[r²SCAN+rVV10] low-cristobalite SiO₂(101) with 4.9 F per nm², top Si atom (originally bonded to 3 O and 1 F) carrying 1 I (the surface has 1 F fewer), 1.63 nm² cell: Bader charge on Si = 3.16 e, Si atom outward displacement = 0.03 Å, bond length from the Si atom to its nearest bonded surface atom = 1.61 Å, number of surface bonds retained by the Si atom = 3
[r²SCAN+rVV10] orthorhombic Sb₂Se₃, silicon substituting for antimony, on the 4c site with 5 Se neighbours at a mean 2.84 Å: Bader charge on Si for defect charge state q = +1 = 2.11 e, Bader charge on Si for defect charge state q = -1 = 0.89 e
[r²SCAN+rVV10] In3AlAs4 (space group P-43m), interstitial Si, an ordered alloy (remark: the guest may have taken a host atom's site): Bader charge on Si for defect charge state q = +4 = 1.18 e
[DFT (r2SCAN)] anatase O₂Ti (space group I4₁/amd, No. 141), silicon at an interstitial site: Bader charge on Si for defect charge state q = +4 = 3.33 e
[DFT (r2SCAN)] YAG (Al₅O₁₂Y₃), silicon at an interstitial site: Bader charge on Si for defect charge state q = +4 = 3.28 e, Bader charge on Si for defect charge state q = +2 = 1.80 e, Bader charge on Si for defect charge state q = 0 = 0.42 e
[r²SCAN+rVV10] rhombohedral GeTe, silicon at an interstitial site (remark: this charge state isn't settled): Bader charge on Si for defect charge state q = +4 = 0.77 e, Bader charge on Si for defect charge state q = +1 = 0.37 e, Bader charge on Si for defect charge state q = -1 = 0.31 e, Bader charge on Si for defect charge state q = -2 = 0.26 e
[r²SCAN+rVV10] wurtzite CdS, silicon substituting for sulfur: Bader charge on Si for defect charge state q = +4 = 1.24 e, Bader charge on Si for defect charge state q = +2 = 0.87 e, Bader charge on Si for defect charge state q = +1 = 0.36 e, Bader charge on Si for defect charge state q = -1 = -0.29 e
[DFT (r2SCAN)] rhombohedral AlLaO₃, silicon substituting for aluminum: Bader charge on Si for defect charge state q = +1 = 3.32 e